HSE run on Ca2CoO3 in Immm, on the lattice of Ca2MnO3 finished: net spin moment = 0.00 Bohr magnetons per atom